First-principles data

Within r2SCAN+rVV10 with HSE06 band edges, a vertical arsenene/gallium selenide heterostructure of monolayers (remark: this method failed a lab check: barrier for holes) is found to have a valence-band edge of the bottom layer above that of the top layer of -0.670 eV.
orthorhombic AlInN2(010) [wurtzite (10-10)] on top of monoclinic gallium oxide (100) was studied in r2SCAN+rVV10, where its work per unit area to separate the interface into two free surfaces equals 1.58 J m-2, its minimum distance across the interface d_min equals 1.97 angstrom and its interfacial dipole shift equals -0.264 eV.
hexagonal tantalum disulfide (0001) on top of orthorhombic strontium pyroniobate (010) was studied in r2SCAN+rVV10 (remark: this method failed a lab check: work of separation), where its work per unit area to separate the interface into two free surfaces equals 0.388 J m-2.
I-42m V3S(100) on I41/amd HfSiO4(110) was studied in r2SCAN+rVV10, where its minimum distance across the interface d_min equals 2.00 angstrom and its interfacial dipole shift equals -0.607 eV.
Within HSE06 + SOC, germanium/Si0.875Ge0.125, strained to Si0.25Ge0.75 (001) is found to have a conduction-band edge of the second layer above that of the first layer of -0.632 eV, a valence-band edge of the first layer above that of the second layer of 0.590 eV, a theoretical band gap of the first layer of 0.704 eV and a theoretical band gap of the second layer of 0.662 eV.
cubic magnesium aluminate (100) with a cubic copper(100) overlayer was studied in r2SCAN+rVV10 with HSE06 band edges (remark: this method failed a lab check: a barrier's change between two metals on one substrate), where its electron injection barrier equals 2.97 eV and its hole injection barrier equals 4.30 eV.
cubic barium selenide (100) on top of cubic silicon(111), coincidence cell 3 was studied in r2SCAN+rVV10, where its minimum distance across the interface d_min equals 2.45 angstrom.
cubic cadmium fluoride (111) on top of cubic argon(111), coincidence cell 4 was studied in r2SCAN+rVV10, where its work per unit area to separate the interface into two free surfaces equals 0.156 J m-2, its minimum distance across the interface d_min equals 3.33 angstrom and its interfacial dipole shift equals 0.298 eV.